At the Meep, on r2SCAN level, Heusler Co2FeGe [Fm-3m] shows a dense L/S contrast of the mask of 97.0 % and a reticle-induced offset in best focus between two pitches of 5.7 nm.
According to Meep, on r2SCAN, N2 Ti1 Y1 [R-3m] has a dense L/S contrast of the mask of 98.0 % and a reticle-induced offset in best focus between two pitches of 5.9 nm.